First-principles data

r²SCAN-L predicts that Al$_3$CuMg$_3$Ge$_2$(10-10) (P-62m) (t$_{film}$ = 17.4 Å) has a work function of 3.88 eV.
PBEsol predicts that a neutral interstitial hydrogen atom in Ag$_2$Au$_{10}$La (P-1) (26-atom supercell) has a density of states within about 0.4 eV of the Fermi level of 0.302 states/eV per atom.
SCAN predicts that a neutral Nb vacancy in TaNbC2 (R3m) (28-atom cell, from the pure elements) (remark: doubtful: it includes the strain energy of another functional's geometry) has a defect formation energy of 5.96 eV.
r2SCAN predicts that the (010) surface of In2PAs (Cm) (4.2 Å film) has an ionization potential of 5.46 eV.
MS0 predicts that a zirconium substitutional on scandium in TiSc$_2$B$_6$ (P-31m) (site fraction 1/12) (remark: doubtful: it includes the strain energy of another functional's geometry) has a substitution energy of -0.47 eV.
SOGGA predicts that La2Co3PtAs4 (P-4m2) has a density of states within about 0.4 eV of the Fermi level of 0.576 states/eV per atom, a spin polarisation near the Fermi level of -9.48 % and a largest spin moment on one atom of 1.196 μB.
r2SCAN gives a germanium substitutional on phosphorus (site 3 of 3) in In$_7$P$_6$As (Imm2) (site fraction 1/12) a lattice constant a of 4.215 Å, a lattice constant b of 29.55 Å, a lattice constant c of 5.923 Å, a mean distance from the doped site to its 4 nearest neighbours of 2.601 Å and a change in volume per atom of 0.861 %.
r2SCAN predicts that IrCo$_2$Mo$_2$Si$_4$ (Cm) has a volume of 14.4 Å³ per atom.